crystal	case	functional	remark	ΔETS (vs. separated reactants) [eV]	change in transition-state energy due to the inhibitor (inhibited − uninhibited, most favorable site on each) [eV]
W (110), bare	reaction HfCl4 → HfCl3* + Cl* at a full inhibitor layer of (dimethylamino)trimethylsilane (bound by SiMe3(NMe2) → SiC5H14N* + ½ H2; 2.0 per nm²), A = 1.48 nm² per cell	optB88-vdW//r2SCAN+rVV10	not checked against measurements; the inhibitors move aside, over an unknown barrier; the top may be a constrained point on the way into the layer	-0.03	2.41